First-principles data

- SnC in P6_3/mmc: HSE06 (remark: doubtful: it includes the strain energy of another functional's geometry) formation energy 1.33 eV per atom
- TaZr3C2N2 in R-3m: TPSS (remark: doubtful: it includes the strain energy of another functional's geometry) formation energy -1.40 eV per atom
- Ga2Rh2YMg in P-3m1: LDA formation energy -0.75 eV per atom
- ScBaSiF in P4/nmm: vdW-DF3-opt2 formation energy -1.82 eV per atom
- Fe3Pt4Co in I4/mmm: PBEsol (remark: not the ground state; doubtful) formation energy -0.18 eV per atom
- Zn2CdSTe2 in C222: MACE-MPA-0 (machine-learned potential) formation energy -0.37 eV per atom
- Ti8AgPdZn2 in I4/mmm: TM (remark: doubtful: it includes the strain energy of another functional's geometry) formation energy -0.20 eV per atom
- AlNi3Co4 in P2/m: PBEsol formation energy -0.11 eV per atom
- PdZr6Se2 in P-62m: HSE06 formation energy -0.84 eV per atom
- Cd6Sr2RaAs6 in P-31m: r2SCAN formation energy -0.76 eV per atom
- CuCaAs in P6_3/mmc: r2SCAN (remark: doubtful: it includes the strain energy of another functional's geometry) formation energy -0.94 eV per atom
- PtZr2Si2 in Immm: LDA (remark: doubtful: it includes the strain energy of another functional's geometry) formation energy -1.11 eV per atom
- Mn3FeV2Al2 in Fmmm: MACE-MPA-0 (machine-learned potential) formation energy -0.31 eV per atom
- ReTe2 in Pa-3: LDA (remark: doubtful: it includes the strain energy of another functional's geometry) formation energy 0.20 eV per atom
- Mo2TiSi3C6 in P3m1: SCAN+rVV10 formation energy 0.00 eV per atom
- AuTi5 in P4/mmm: optB88-vdW (remark: doubtful: it includes the strain energy of another functional's geometry) formation energy -0.15 eV per atom
- C2H6Cl2STe in P2_1: mBEEF (remark: doubtful: it includes the strain energy of another functional's geometry) formation energy -0.32 eV per atom
- CdPo in F-43m: optB88-vdW formation energy -0.25 eV per atom
- LaYAl2 in P4/mmm: RPA@r2SCAN (remark: doubtful: it includes the strain energy of another functional's geometry) formation energy -0.43 eV per atom
- Ni2Cu4Al in R3m: HSE06 (remark: doubtful: it includes the strain energy of another functional's geometry) formation energy -0.04 eV per atom
- Mg2RbCsSbP in P-3m1: r2SCAN formation energy -0.57 eV per atom
- LiAgSi2 in P-6m2: optPBE-vdW formation energy 0.57 eV per atom
- HfZn2SiO6 in R3: PBEsol formation energy -2.44 eV per atom
- Fe6CoW in Fmmm: OFR2 (remark: doubtful: it includes the strain energy of another functional's geometry) formation energy 0.19 eV per atom
- BiLa2Na2Cl5 in I4/mmm: r2SCAN+D3(BJ) formation energy -1.97 eV per atom
- Al3Rh2 in Fddd: AM05 (remark: doubtful: it includes the strain energy of another functional's geometry) formation energy -0.83 eV per atom
- ordered ScP0.2As0.8 in Immm: PET-MAD-S 1.6 (machine-learned potential) formation energy -1.62 eV per atom
- PbHgZnTe3 in I4mm: PBEsol formation energy -0.13 eV per atom
- Pb2Si2CGe3 in Cmm2: PET-OMAD-S (machine-learned potential) formation energy 0.44 eV per atom
- Ga8AuAg in C222: rVV10 (remark: doubtful: it includes the strain energy of another functional's geometry) formation energy 0.01 eV per atom
- InCu2AgPd2 in P3m1: RPA@r2SCAN (remark: doubtful: it includes the strain energy of another functional's geometry) formation energy -0.23 eV per atom
- Cu4PtRh3 in P2/m: MACE-MPA-0 (machine-learned potential) formation energy 0.00 eV per atom